At the r²SCAN level, orthorhombic Al₅La₂Pt₃ (Ibam) shows an absorption cross section per unit volume of a small sphere in water from 400 to 700 nm of 17 μm²/μm³ and an absorption cross section per unit volume of a small sphere in water from 700 to 1350 nm of 6.3 μm²/μm³.

According to r²SCAN, cubic Cu₂In (Fd3̄m) has an absorption cross section per unit volume of a small sphere in water from 400 to 700 nm of 12 μm²/μm³ and an absorption cross section per unit volume of a small sphere in water from 700 to 1350 nm of 2.5 μm²/μm³.